DFT results

Crystal, Case, Method, Remark, ΔE_diss(0 K) [eV]
the gas-phase dissociation GaH(OMe)2⁻ → GaH(OMe) + OCH3⁻, -, ωB97M-V//ωB97X-D3(BJ), not checked against measurements, 2.70
gas-phase dissociation Sn(allyl)⁻ (rearranged) → Sn⁻ + allyl, -, ωB97M-V//ωB97X-D3(BJ), not checked against measurements, 1.57
Br⁻ + TaBr3 dissociation channel of isolated TaBr4⁻, -, ωB97M-V//ωB97X-D3(BJ), not checked against measurements; a ground state's spin is unsure, 2.71
gas-phase dissociation Al(SiMe3)Cl⁻ → Al(SiMe3) + Cl⁻, -, ωB97M-V//ωB97X-D3(BJ), not checked against measurements, 1.99
the gas-phase dissociation Ta(NtBu)H⁻ → Ta(NtBu) + H⁻, -, ωB97M-V//ωB97X-D3(BJ), not checked against measurements, 2.84
the gas-phase dissociation ReO2(NMe2)⁻ → ReO(NMe2)⁻ + O, -, ωB97M-V//ωB97X-D3(BJ), not checked against measurements, 7.28
unimolecular decomposition of the free PN cation to N + P⁺, parent molecule: phosphorus mononitride, ωB97M-V//ωB97X-D3(BJ), not checked against measurements, 4.68
gas-phase dissociation Mg(iPr-amd)⁺ → Mg⁺ + iPr-amd, "iPr-amd: N,N'-diisopropylacetamidinato", ωB97M-V//ωB97X-D3(BJ), not checked against measurements, 4.43
gas-phase dissociation Hthd⁻ → (CH3)2CC(OH)CHC(O)C(CH3)3⁻ + CH3, "parent molecule: 2,2,6,6-tetramethyl-3,5-heptanedione (enol)", ωB97M-V//ωB97X-D3(BJ), not checked against measurements; more diffuse functions might bind the anion more; the ion is at best metastable; a dipole-bound anion wouldn't show in this basis, 1.29
F⁻ + WCl dissociation channel of isolated WFCl⁻, -, ωB97M-V//ωB97X-D3(BJ), "not checked against measurements; includes a large, rough spin-orbit shift; a ground state's spin is unsure", 4.44
the gas-phase dissociation ZnO⁺ → Zn + O⁺, -, ωB97M-V//ωB97X-D3(BJ), not checked against measurements, 6.03
gas-phase dissociation AlMeI⁻ → AlMe + I⁻, -, ωB97M-V//ωB97X-D3(BJ), not checked against measurements, 0.92
gas-phase dissociation GaMe(OH)2⁺ → GaMe(OH)⁺ + OH, -, ωB97M-V//ωB97X-D3(BJ), not checked against measurements, 1.12
gas-phase dissociation AlEt⁺ → Al⁺ + C2H5, -, ωB97M-V//ωB97X-D3(BJ), not checked against measurements, 1.05
gas-phase cleavage of the parent ion SiOF2⁺ into the fragment ion SiF2⁺ and atomic O, -, ωB97M-V//ωB97X-D3(BJ), not checked against measurements, 4.34
gas-phase dissociation (CF3)2C=CH2⁺ → (CF3)2CCH + H⁺, parent molecule: hexafluoroisobutene, ωB97M-V//ωB97X-D3(BJ), not checked against measurements, 7.01
gas-phase cleavage of the parent ion PCl2Br⁺ into the fragment ion PCl2⁺ and atomic Br, -, ωB97M-V//ωB97X-D3(BJ), not checked against measurements, 1.44
gas-phase dissociation GeMe3(NMe2)⁺ → GeMe3 + NMe2⁺, -, ωB97M-V//ωB97X-D3(BJ), "not checked against measurements; a ground state's spin is unsure; the ion is taken intact, though it has a lower isomer", 4.83
gas-phase dissociation Ru(OMe)3⁻ → Ru(OMe)2 + OCH3⁻, -, ωB97M-V//ωB97X-D3(BJ), not checked against measurements; a ground state's spin is unsure, 2.65
the gas-phase dissociation IrBr(CO)⁻ → Ir(CO) + Br⁻, -, ωB97M-V//ωB97X-D3(BJ), not checked against measurements, 2.85
loss of Cl⁺ from gas-phase AlCl3(OH2)⁺ leaving neutral AlCl2(OH2), -, ωB97M-V//ωB97X-D3(BJ), not checked against measurements, 7.93
the gas-phase dissociation GaMe(NHMe)⁺ → GaMe + NHMe⁺ (rearranged), -, ωB97M-V//ωB97X-D3(BJ), not checked against measurements, 1.54
OH⁻ + NbO(OH)2 fragmentation channel of gas-phase NbO(OH)3⁻, -, ωB97M-V//ωB97X-D3(BJ), not checked against measurements, 3.59
Br⁻ + TeBr3 dissociation channel of isolated TeBr4⁻, -, ωB97M-V//ωB97X-D3(BJ), not checked against measurements, 1.97